Simulation summary

formula & symmetry & case & method & computed band gap [eV] \\
\hline
Ba2Pt2Al(11-20) surface & R-3m & 8.7 Å film & r2SCAN+SOC & 0.00 \\
ordered Al0.5Ga0.5O & Imm2 & - & r2SCAN0 & 4.84 \\